compound, space group, case, theory, remark, result
TaNbMo2, P4/mmm, -, optB88-vdW, -, electronic DOS in a window of about ±0.2 eV centered on the Fermi energy 0.605 states/eV per atom; ⟨vF⟩ 7.356 10⁵ m/s
Rh8Sn, I4/mmm, "(001) surface, 3.8 Å film", HSEsol, "doubtful: the k-mesh, or the interpolation on it, may be too coarse", electronic DOS in a window of about ±0.2 eV centered on the Fermi energy 0.989 states/eV per atom
ordered PdIn0.5Ga0.5, P4/mmm, -, r²SCAN, -, electronic DOS in a window of about ±0.2 eV centered on the Fermi energy 0.348 states/eV per atom; ⟨vF⟩ 8.664 10⁵ m/s
MnFeAs, F-43m, "(110) surface, 7.7 Å film", GGA-PBEsol, doubtful, electronic DOS in a window of about ±0.2 eV centered on the Fermi energy 0.803 states/eV per atom; spin polarization near the Fermi level 54.55 %; highest spin magnetic moment among all atomic sites 2.900 μ_B
Zn4VTi (101) surface, P4/mmm, 10.6 Å thick film, HSE06, -, electronic DOS in a window of about ±0.2 eV centered on the Fermi energy 0.468 states/eV per atom
AuMgBa2, -, "slab cut parallel to the (110) plane, ~8 Å thick, indexed on the ordered crystal's axes", HSE06, -, electronic DOS in a window of about ±0.2 eV centered on the Fermi energy 0.950 states/eV per atom
InHf2N (11-20) surface, R3m, 9.6 Å thick film, r2SCAN+SOC, -, electronic DOS in a window of about ±0.2 eV centered on the Fermi energy 0.477 states/eV per atom
Ti3ZnAl, Cmcm, -, vdW-DF-cx, -, electronic DOS in a window of about ±0.2 eV centered on the Fermi energy 1.002 states/eV per atom
Fe2Ir3Zn, P4/mmm, "(101) surface, 10.4 Å film", LDA, -, electronic DOS in a window of about ±0.2 eV centered on the Fermi energy 1.082 states/eV per atom; spin polarization near the Fermi level -2.40 %; highest spin magnetic moment among all atomic sites 2.861 μ_B
Sn4CuPd2 (0001) surface, R-3m, 9.0 Å thick film, SOGGA, -, electronic DOS in a window of about ±0.2 eV centered on the Fermi energy 0.628 states/eV per atom
ZrGe, Cmcm, "(010) surface, 20.1 Å film", r²SCAN, -, electronic DOS in a window of about ±0.2 eV centered on the Fermi energy 0.499 states/eV per atom
CrTi4Ge3 (101) surface, I4/mcm, 4.4 Å thick film, HSE06, -, electronic DOS in a window of about ±0.2 eV centered on the Fermi energy 0.449 states/eV per atom
AlCrTiC (11-20) surface, P-6m2, 7.3 Å thick film, LDA, -, electronic DOS in a window of about ±0.2 eV centered on the Fermi energy 0.903 states/eV per atom; spin polarization near the Fermi level 0.16 %; highest spin magnetic moment among all atomic sites 0.105 μ_B
SnIn2Ag8 (100) surface, C2/m, 14.3 Å thick film, HSE06, doubtful, electronic DOS in a window of about ±0.2 eV centered on the Fermi energy 0.294 states/eV per atom
In2Ag2Au3 (100) surface, C2/m, 9.2 Å thick film, LDA, -, electronic DOS in a window of about ±0.2 eV centered on the Fermi energy 0.304 states/eV per atom
AuYSi (11-20) surface, P6_3mc, 8.5 Å thick film, GGA-PBEsol, doubtful, electronic DOS in a window of about ±0.2 eV centered on the Fermi energy 0.368 states/eV per atom
Cu2YLaSi2, -, "slab cut parallel to the (11-20) plane, film thickness ~8 Å, plane indexed on the ordered lattice, Au replacing the outermost Cu atoms", vdW-DF3-opt1, -, electronic DOS in a window of about ±0.2 eV centered on the Fermi energy 0.544 states/eV per atom
SnAg4Se5, -, "slab cut parallel to the (001) plane, thickness ≈ 8 Å", GGA-PBEsol, -, electronic DOS in a window of about ±0.2 eV centered on the Fermi energy 0.563 states/eV per atom
TaTiO4 (010) surface, P2/c, 16.9 Å thick film, GGA-PBEsol, -, electronic DOS in a window of about ±0.2 eV centered on the Fermi energy 0.501 states/eV per atom; spin polarization near the Fermi level 85.22 %; highest spin magnetic moment among all atomic sites 0.639 μ_B
Ca2W2N5, C2/m, -, rMS-RPBEl, -, electronic DOS in a window of about ±0.2 eV centered on the Fermi energy 0.173 states/eV per atom
TaMgGe, -, "slab cut parallel to the (001) plane, film thickness ~14 Å, plane indexed on the ordered lattice, Al replacing the outermost Mg atoms", PBEsol+SOC, -, electronic DOS in a window of about ±0.2 eV centered on the Fermi energy 0.472 states/eV per atom
GaRh2Mn (110) surface, Fm-3m, 10.6 Å thick film, r²SCAN, -, electronic DOS in a window of about ±0.2 eV centered on the Fermi energy 0.564 states/eV per atom; spin polarization near the Fermi level 43.46 %; highest spin magnetic moment among all atomic sites 4.203 μ_B
Hf2Se (dihafnium selenide), P6_3/mmc, -, HSE06, -, electronic DOS in a window of about ±0.2 eV centered on the Fermi energy 0.301 states/eV per atom
RuNb2 (10-10) surface, P-3m1, 3.9 Å thick film, HSE06, -, electronic DOS in a window of about ±0.2 eV centered on the Fermi energy 0.927 states/eV per atom